First-principles data

r²SCAN predicts that the neutral tantalum vacancy in a sheet of TaAsBr (36-atom simulation cell) (remark: doubtful) has a work function of 4.28 eV.

HSE gives the neutral sulfur vacancy in a sheet of WS2 (36-atom simulation cell) an electron affinity of 4.10 eV.